We ran GFN1-xTB (tight binding) on W2SSe3 (space group Pmn21) (+3.6% shear strain between [100] and [010]) and found that its energy relative to the unstrained cell is 1.170 meV/atom and its shear stress is 0.537 GPa.